r2SCAN meta-GGA gives Pd<sub>4</sub>Au<sub>3</sub>Zn in No. 139 a formation energy of -0.23 eV atom⁻¹. r2SCAN meta-GGA gives NaSi<sub>2</sub>N<sub>3</sub> in No. 36 a self-trapped electron level depth of 2.42 eV, a self-trapping energy of the electron polaron of 0.26 eV and a self-trapping energy E<sub>ST</sub> of an electron polaron on a metal or metalloid atom of 0.00 eV. r2SCAN+rVV10 predicts that gamma-dicalcium silicate has a calculated electronic band gap of 4.74 eV. r2SCAN+rVV10 gives MgHgSe<sub>2</sub> in No. 122 a formation energy of -0.83 eV atom⁻¹. HSE06 hybrid DFT gives Ge<sub>3</sub>Si in No. 115 a magnetic moment per atom of 0.00 μB per atom. r2SCAN meta-GGA predicts that the (114) surface of MgNi2Si2 in I4/mmm (no spin) has a γ<sub>surf</sub> of 1.41 J m-2. r2SCAN+rVV10 gives Rb<sub>3</sub>SmF<sub>6</sub> in No. 14 a V/N of 21.0 Å³ per atom. r2SCAN meta-GGA predicts that the Mg<sub>2</sub>Si<sub>2</sub>AsP<sub>3</sub>(30-1) surface in No. 5 has a γ<sub>surf</sub> of 0.86 J m-2. r2SCAN, against HSE06's band edges predicts that Fe on Si's site in forsterite (Mg2SiO4) in Pnma has a donor depth below E<sub>c</sub> of 5.06 eV, an acceptor energy level E<sub>A</sub> measured from the top of the valence band of 2.68 eV, a deepest defect energy level (above the VBM or below the CBM, whichever is closer) of 2.68 eV, a peak emission energy E<sub>em</sub> of the defect of 2.77 eV and a classical energy barrier to non-radiative capture at the defect of 1.55 eV. r2SCAN meta-GGA gives an interstitial carbon atom (C<sub>i</sub>) in Nb<sub>14</sub>S<sub>5</sub> in No. 62 an E<sub>b</sub> of one added C atom of 0.90 eV, a partial atomic volume of a single added C atom of 6.2 Å³ and a change in the cell's net magnetic moment due to a single carbon interstitial of 0.00 μB. r2SCAN meta-GGA predicts that the (111) surface of L12 TaRh3 in Pm-3m has an E<sub>vac</sub> − E<sub>F</sub> of 4.94 eV. r2SCANh gives Ca<sub>12</sub>Fe<sub>8</sub>Zr<sub>7</sub>TiSi<sub>4</sub>O<sub>48</sub> in No. 2 a r2SCANh band gap of 3.70 eV and a minimum direct gap minus fundamental gap from r2SCANh of 0.00 eV. derived from a search for surface states (r2SCAN+rVV10) predicts that AlSbTe in No. 62 (remark: may differ on a face or cut of like energy) has a surface-to-bulk band gap ratio (semilocal DFT) of 42 %. HSE06+D3 gives Zn<sub>4</sub>TeSe<sub>2</sub>S in No. 121 a calculated E<sub>g</sub> (direct) of 2.52 eV, a calculated band gap with SOC of 2.38 eV, a density of 5.32 g/cm^3 and a ΔE vs. competing phases of 19 meV/atom. RPBE gives the (11-20) surface of Tm2Pd3In in P-3m1 a H adsorption energy (RPBE) of -0.35 eV. r2SCAN meta-GGA gives the Zr<sub>2</sub>Ti<sub>3</sub>Ge<sub>4</sub>(20-1) surface in No. 14 a γ<sub>surf</sub> of 1.99 J m-2.